Computed values

We ran r2SCAN meta-GGA on an O vacancy with added F near the interface of HfO2/SiO2 on Si0.75Ge0.25(001) strained to Si (interface 1: top Si0.75Ge0.25(001) face/a-SiO2, site 0.1 Å into the SiO2) (remark: one site in one model; shallow levels aren't counted) and found that its charge state with minimum formation energy at the Si0.75Ge0.25 VBM is 1 e and its stable charge q at the Si0.75Ge0.25 conduction-band edge Fermi level position is -1 e. We ran r2SCAN meta-GGA on a Ge vacancy near the interface of SiO2 on relaxed Si0.75Ge0.25(001) (in the Si0.75Ge0.25, 7.9 Å away from interface 1, site bonded to 1 germanium and 3 silicon atoms) (remark: one site in one model; shallow levels aren't counted) and found that its charge state with minimum formation energy at the Si0.75Ge0.25 VBM is 0.00 e and its stable charge q at the Si0.75Ge0.25 conduction-band edge Fermi level position is -2 e.